DFT results

r2SCAN run on low-density a-InGaZnO₄ model with ρ = 4.75 g·cm⁻³, O atom (neighbours Ga at 1.83 Å (which has 3 O), In at 2.12 Å (5 O), In at 2.14 Å (6 O); 2.92 Å from the defect) at an O vacancy holding one H (charge 0; as H on metal; the missing O was bonded to 2 Ga and 1 Zn; nearest metals Zn at 1.7 Å, Ga at 1.7 Å, Ga at 2.7 Å, Ga at 3.6 Å and In at 3.8 Å) (remark: a learned potential made the glass; it may ionize in a larger cell; this form is never the stable one in HSE06) finished: net s spin on the atom (in its PAW sphere) = 0.007 electrons, net p spin on the atom (in its PAW sphere) = 0.038 electrons
HSE06 on r2SCAN geometries run on amorphous In-Ga oxide (In:Ga = 1:1), O atom (neighbours Ga at 1.88 Å (which has 4 O), In at 2.03 Å (4 O), In at 2.19 Å (5 O); 2.25 Å from the defect) at an O vacancy (charge +1; the missing O was bonded to 3 In and 1 Ga; nearest metals In at 1.9 Å, In at 2.1 Å, Ga at 2.4 Å, In at 2.6 Å and In at 3.8 Å) (remark: a learned potential made the glass; this form is never the stable one in HSE06) finished: net s spin on the atom (in its PAW sphere) = 0.006 electrons, net p spin on the atom (in its PAW sphere) = 0.043 electrons